First-principles data

We ran HSE on a Mo(i) center in wurtzite CdS in P63mc, No. 186 and found that its closest molybdenum–sulfur distance, charge state +3 is 2.58 Å, its closest molybdenum–sulfur distance, charge state +2 is 2.61 Å, its closest molybdenum–sulfur distance, charge state +1 is 2.49 Å and its closest molybdenum–sulfur distance, charge state 0 is 2.45 Å.